{"compound": "ZnCdSeTe", "space_group": "Pmm2, #25", "system": "under uniaxial strain of +2% in the [010] direction, other dimensions fixed", "method": "HSEsol", "calculated E_g [eV]": 1.35}
{"compound": "Zn3S2Se", "space_group": "P3m1, #156", "system": "+2.4% biaxial strain parallel to (11-20), zero out-of-plane strain", "method": "HSE06@PBE", "calculated minimum vertical band gap [eV]": 2.122}
{"compound": "RbNa2Mn2F7", "space_group": "I4/mmm, #139", "method": "PBE+U", "cell length a [Å]": 4.254, "unit-cell edge length c [Å]": 20.51}
{"compound": "Sc2Ge2Te5", "space_group": "P-3m1", "system": "-3% uniaxial strain along [1-100]", "method": "rev-vdW-DF2", "average Poisson strain [%]": 0.744}
{"compound": "InGa2AlO6", "space_group": "R3, #146", "system": "R3-ordered, unlike-pair fraction 42%", "method": "DFT (PBE)", "total energy with respect to the R3 configuration with 100% unlike-atom pairs [meV/atom]": 7.220}
{"compound": "RuCo2Cu", "space_group": "C2/m, #12", "system": "+3.6% uniaxial deformation along [010]", "method": "SevenNet-0 (machine-learned potential)", "remark": "not the ground state", "volume [Å³/atom]": 12.1}
{"compound": "FeYAsS", "space_group": "P4/nmm, #129", "system": "AFM, alternating (100) planes", "method": "SCAN", "N(E) within ~0.4 eV of E_F [states/eV per atom]": 0.433, "largest local spin magnetic moment μ_spin [μ_B]": 2.424}
{"compound": "CdZn2Te3", "space_group": "C222_1, #20", "system": "+2.25% equibiaxial strain in (100)", "method": "DFT (PBE)", "calculated minimum vertical band gap [eV]": 0.690}
{"compound": "Na2TaNbAs4", "space_group": "C2/m", "method": "PET-OMat-S (machine-learned potential)", "remark": "doubtful: it relaxed to a cell whose proportions differ from the given one's by over 8%", "ΔH_f [eV per atom]": -0.40}
{"compound": "Ba2SrTi3O9", "space_group": "P4mm", "system": "-2.4% biaxial strain in the (001) plane, other dimensions held", "method": "DFT (PBE)", "remark": "doubtful", "strain-induced change in total energy [meV/atom]": 19.95}
{"compound": "Sr2HfZrO6", "space_group": "P4/mcc", "method": "MACE-MPA-0 (machine-learned potential)", "ΔH_f [eV per atom]": -3.47}
{"compound": "AuAlTe2", "space_group": "P3m1, #156", "system": "-3.6% equibiaxial strain in (0001)", "method": "DFT (PBEsol)", "strain perpendicular to the (0001) plane [%]": 3.180}